First-principles data

Zr2CoGa (P21/m), (010) surface, 7.5 Å film by HSE06 -> vacuum work function 3.9 eV
Sc3Pd12Sn (P4/mmm), neutral Sc vacancy (site 2 of 2), 32-atom cell, from the pure elements by rMS-RPBEl (remark: doubtful: it includes the strain energy of another functional's geometry) -> ΔE_f 5.3 eV
Ca₃Mg₂Ag (C2/m), neutral H at an interstitial site (Hᵢ), 36 atoms per supercell by PBEsol -> N(E) within ~0.4 eV of E_F 0.740 states/eV per atom
ZrTiNi₂Ge₂(11-20) surface (R3m), 4.0-Å-thick slab by r2SCAN -> conduction band minimum below the vacuum level 3.8 eV